Computed values

r2SCAN with semicore states predicts that a Zn atom (bonded to 4 O at 1.90 to 2.03 Å) in amorphous InGaZnO4 with a low mass density of 4.75 g cm⁻³ (pristine, quenched model 3) (remark: such values missed their lab check; a learned potential made the glass) has a ⁶⁷Zn quadrupole coupling constant (C_Q) of -25.8 MHz.